Ba3Hf2S7SeSr (P1)
functional: r²SCAN
remark: doubtful
effective mass of electrons: 2.29 mₑ

Cu2S4SiSr (I-42m)
functional: optB88-vdW
effective mass of electrons: 0.26 mₑ

AgAuCs2S4Ti (C222)
functional: GGA-PBEsol
effective mass of electrons: 0.60 mₑ

OSbSe (I4/mmm)
functional: rMGGAC
remark: doubtful: the gap is so narrow that the bands may be inverted
effective mass of electrons: 0.29 mₑ

CdGa2HfO6 (P-3m1)
functional: r²SCAN+D3(BJ)
effective mass of electrons: 0.32 mₑ

As2Be2Sr (P-3m1)
functional: DFT-LDA
remark: doubtful
effective mass of electrons: 0.39 mₑ

InNbRbTe4Tl (I222)
functional: TASK
remark: doubtful
effective mass of electrons: 0.87 mₑ

In2S2Se2Zn (C2)
functional: TASK
effective mass of electrons: 0.25 mₑ

SSe3Sn2 (C2)
functional: TASK
effective mass of electrons: 0.50 mₑ

Ag2La2S3Se3Sr2 (Cm)
functional: GGA-PBEsol
effective mass of electrons: 0.43 mₑ

FeRuSiZr (F-43m)
functional: r²SCAN
remark: doubtful
effective mass of electrons: 0.72 mₑ

Pb4Hg2Se2TeS3 (C2)
functional: r²SCAN
effective mass of electrons: 0.38 mₑ

AlGa2InN6Sc2 (Pm)
functional: r²SCAN+D3(BJ)-ATM
effective mass of electrons: 0.29 mₑ

Ag2S2Se2SiZn (C2)
functional: GGA-PBEsol
effective mass of electrons: 0.14 mₑ

F6MgV2 (C2/m)
functional: r²SCAN+D3(BJ)
remark: not the ground state
effective mass of electrons: 0.62 mₑ

CsFe2O4Rb3 (Amm2)
functional: HSE
effective mass of electrons: 0.73 mₑ

NPPt (P2_13)
functional: MS-PBEl
effective mass of electrons: 0.47 mₑ

Mg4Se5Zn (I4/m)
functional: GGA-PBEsol
effective mass of electrons: 0.30 mₑ

AgInSe4Si (I-4)
functional: mBEEF
effective mass of electrons: 0.25 mₑ

BeAg2GeO4 (I-4)
functional: vdW-DF3-opt2
effective mass of electrons: 0.28 mₑ

Ba3Zn3AsP2H3 (R3)
functional: DFT-LDA
effective mass of electrons: 0.20 mₑ

AsB2Na6P3 (R3)
functional: r²SCAN
effective mass of electrons: 0.53 mₑ

AsBaK (F-43m)
functional: r²SCAN
effective mass of electrons: 0.25 mₑ

Pb3STeSe (C2/m)
functional: GGA-PBEsol
remark: doubtful: the gap is so narrow that the bands may be inverted
effective mass of electrons: 0.10 mₑ